* ZrHf3C3N [Amm2]: PBEsol formation energy from the elements -1.3 eV per atom
* Hf3SiC [Cmcm], -2.4% biaxial strain in the (001) plane, other dimensions held: BLYP electronic density of states near the Fermi level (within about 0.2 eV) 0.542 states/eV per atom
* NiCr3N [P-4m2]: PBEsol formation energy from the elements -0.2 eV per atom
* Sn2ZnIn2Mg [Ibam]: HSE06 electronic density of states near the Fermi level (within about 0.4 eV) 0.323 states/eV per atom